First-principles data

According to DFT-LDA, an isolated sheet of WNbS<sub>4</sub> (Pmma, #51) (layer count 2) has a theoretical band gap of 0.00 eV.
According to HSE, the (010) facet of Ga<sub>2</sub>InPSb<sub>2</sub> (Imm2, #44) (film thickness 6.4 Å) (remark: doubtful: the step to a band edge, which was taken from another method's bands, may not hold here) has a theoretical band gap of 0.00 eV.